| formula | case | method | remark | result |
|---|---|---|---|---|
| amorphous In-Ga-Zn oxide (In:Ga:Zn = 1:2:1) | O atom (bonded to 2 Ga and 1 Zn; 3.80 Å from the defect) at an O vacancy (charge +2; the missing O was bonded to 2 Ga and 1 Zn; nearest metals Ga at 1.9 Å, Zn at 2.3 Å, Ga at 2.6 Å, Zn at 3.2 Å and Zn at 3.2 Å) | HSE06 on r²SCAN geometries | such values missed their lab check; a learned potential made the glass | ¹⁷O C_Q 4.76 MHz |
| amorphous Ga-Zn oxide (Ga:Zn = 1:2) | O atom (bonded to 2 Ga and 1 Zn; 3.73 Å from the defect) at interstitial H (charge +1; as a hydroxyl; nearest metals Ga at 2.3 Å, Zn at 2.4 Å, Ga at 2.4 Å, Ga at 2.6 Å and Zn at 2.7 Å) | r²SCAN | such values missed their lab check; a learned potential made the glass | ¹⁷O C_Q 5.76 MHz; EFG asymmetry parameter η 0.20 |